[r2SCAN+rVV10 with HSE06 band edges] single-layer MoTe₂ supported on ZrN (100) (remark: this method failed a lab check: a barrier's change between two contacts, against spectra): ΦBn = 0.467 eV, ΦBp = 0.909 eV